Computed values

Within HSE06, a neutral vacancy on the La sublattice in Ru₂LaSb₂ [P4/nmm, no. 129] (calculated in a cell of 30 atoms) is found to have a DOS near EF (about ±0.4 eV) of 0.469 states/eV per atom.